Simulation summary

- diamond-cubic Ge [Fd-3m], In on Ge's site next to a vacancy of Ge, at the measured lattice, charge -2, spin 1/2, about C2h symmetry, nucleus: Ge with 3 Ge at 2.46 to 2.49 Å and 1 In at 2.83 Å, 3.74 Å from the atom with the most spin, mean of 2 alike: HSE (remark: probably depends on the cell's size; sensitive to the k-mesh; rough, as it's sensitive to the k-mesh; the isotropic part lacks core polarization) ⁷³Ge isotropic HF parameter a 9.46 MHz, uniaxial part (A∥ − A$_{iso}$)/2 of the Ge-73 hyperfine tensor 0.16 MHz
- α-quartz GeO2 [P3121], Mg on Ge's site, charge +1, spin 3/2, about C2 symmetry, nucleus: Ge with 4 O at 1.73 to 1.75 Å, 4.03 Å from the atom with the most spin, mean of 2 alike: PBEsol on HSE06 geometries (remark: a lower, rearranged state exists; the ground state is unsure; the isotropic part lacks core polarization) ⁷³Ge isotropic HF parameter a 4.47 MHz, uniaxial part (A∥ − A$_{iso}$)/2 of the Ge-73 hyperfine tensor 0.01 MHz